Computed values

With DFT-PBEsol, we obtain for O-doped Σ3 (111)[1-10] symmetric tilt grain boundary of fcc Cu (Γ = 1/0.66 atoms/nm²) (remark: the same calculation in r2SCAN missed its lab check) a solute binding energy at the most stable site relative to an interstitial site in bulk Cu, negative if bound of -0.09 eV.